Calculations on a neutral Ta vacancy in Ta2N [P-31m] (27-atom cell, N-rich) with rSCAN (remark: doubtful: it includes the strain energy of another functional's geometry) yield a formation energy of 1.08 eV. Calculations on a neutral N-site vacancy (V(N)) (site 3 of 6) in AlGa3In2N6 [P3m1] (48-atom cell, μi = μi(pure element)) with RPBE (remark: doubtful: it includes the strain energy of another functional's geometry) yield a formation energy of 1.97 eV.